| Formula | Symmetry | Case | Theory | Remark | Substitution energy [eV] |
|---|---|---|---|---|---|
| AgAl | Fmm2 | Cu substituting for Ag (site 2 of 4), 1 in 12 | DFT (LDA) | doubtful: it includes the strain energy of another functional's geometry | 0.06 |
| BaLa₅Sb₆ | C2/m, No. 12 | Zr_La defect (site 3 of 3), sublattice concentration 1/15 | DFT-r2SCAN | - | 1.26 |
| Ti₃NSe | Cmcm, No. 63 | Te_Se defect, sublattice concentration 1/6 | MS-PBEl | doubtful: it includes the strain energy of another functional's geometry | 1.31 |
| MgRh₂ | Fd3̄m, No. 227 | Ca_Mg defect, sublattice concentration 1/8 | DFT-PBEsol | - | -0.51 |
| SrAgO₂ | C2/m, No. 12 | Pt_Ag defect (10-fold site), sublattice concentration 1/6 | optB88-vdW | doubtful: it includes the strain energy of another functional's geometry | -0.70 |
| Ti₂AlSn | P4/mmm, No. 123 | Hf_Ti defect, sublattice concentration 1/16 | DFT-HSE06 | - | 0.21 |
| H-type La₂Si₂O₇ | - | Y_La defect (site 1 of 4), sublattice concentration 1/8 | DFT-HSE06 | - | 0.38 |
| Au₃Sn₂Sb₂ | C2/m, No. 12 | Pd_Au defect (7-fold site), sublattice concentration 1/12 | DFT-HSE06 | - | -0.96 |
| two-layer pseudowollastonite (CaSiO3) | C2/c | Sb substituting for Si (site 1 of 2), 1 in 6 | DFT-r2SCAN | - | 6.78 |
| W₂B | I4/mcm, No. 140 | As_W defect, sublattice concentration 1/16 | DFT-PBEsol | - | 2.52 |
| double perovskite La₂ZnTiO₆ | - | S_O defect (site 3 of 3), sublattice concentration 1/24 | DFT-PBEsol | - | 3.65 |
| Rh4ZnGe2 | P4/mmm | Li substituting for Zn, 1 in 4 | DFT-r2SCAN | - | -0.33 |
| Si2CN4 | Pc | V substituting for Si, 1 in 8 | DFT-r2SCAN | - | 1.52 |
| WO₃ | P2₁2₁2₁, No. 19 | Ta_W defect, sublattice concentration 1/8 | DFT-HSE06 | doubtful: the cell isn't fully relaxed | 0.01 |
| YPd₂Al₃ | P6/mmm, No. 191 | Ni_Al defect, sublattice concentration 1/18 | DFT-PBEsol | - | 0.56 |
| Ga₂Al₄AsSb₅ | C2, No. 5 | Ge_Sb defect (site 2 of 5), sublattice concentration 1/15 | DFT (LDA) | doubtful: it includes the strain energy of another functional's geometry | 0.82 |
| stannite Cu₂ZnSiTe₄ | I4̄2m, No. 121 | Sn_Si defect, sublattice concentration 1/4 | DFT-HSE06 | doubtful: it includes the strain energy of another functional's geometry | -0.21 |
| VTa₂NbC₄ | R3̄m, No. 166 | W_Nb defect, sublattice concentration 1/4 | DFT-r2SCAN | - | 1.68 |
| spinel Mg₂GeO₄ | - | In_Ge defect, sublattice concentration 1/8 | DFT (LDA) | doubtful: it includes the strain energy of another functional's geometry | 3.39 |
| tetragonal AgInSe₂ | - | Hg_In defect, sublattice concentration 1/10 | DFT-r2SCAN | - | 1.82 |
| Heusler NbRu₂Al | - | Fe_Ru defect, sublattice concentration 1/16 | DFT-HSE06 | - | 2.04 |
| 2H delafossite CuAlO₂ | - | Sc_Cu defect, sublattice concentration 1/8 | optB88-vdW | doubtful: it includes the strain energy of another functional's geometry | -1.41 |
| ZrPS | C2/m, No. 12 | Br_S defect, sublattice concentration 1/10 | DFT-r2SCAN | - | 0.27 |
| ZrF4 | I41/amd | Sb substituting for Zr, 1 in 8 | DFT-r2SCAN | - | 9.24 |